DFT results

Formula & Space group & Method & N(EF) [per eV per atom] \\
\hline
Mn6O11F & C2 & r2SCAN+U & 0.11 \\
V5Ga2C3 & R-3m & r2SCAN & 0.51 \\
ScHfRu & Amm2 & r2SCAN & 0.61 \\
TiRhCuGa & F-43m & r2SCAN & 0.75 \\
Mg2PtGa3 & P6_3/mmc & r2SCAN & 0.21 \\
La4GeAsI2 & P2/m & r2SCAN+rVV10 & 0.49 \\
La3Cu2Si4 & C2/m & r2SCAN & 0.41 \\
SrCo2C2 & I4/mmm & r2SCAN & 0.23 \\
Dy5S7 & C2/m & r2SCAN & 0.11 \\
Sr2Pt4Ga3Ge & P-4m2 & r2SCAN & 0.46 \\
Ca2Ag3Al5 & P-4m2 & r2SCAN & 0.42 \\
Sr5CaAg6 & Immm & r2SCAN & 0.83 \\